DFT results

With HSE06, we obtain for Ga(Ta) in B-tantalum pentoxide (μ_i = μ_i(pure element) for every species) (remark: a hybrid suits this metal reservoir poorly; not checked against measurements) a formation energy with Fermi level in mid gap of 5.92 eV, a most stable charge with Fermi level in mid gap of -2 e, a formation energy with Fermi level at valence band top (charge 0) of 8.25 eV, a formation energy with Fermi level at valence band top (charge -1) of 9.41 eV and a formation energy with Fermi level at valence band top (charge -2) of 10.68 eV.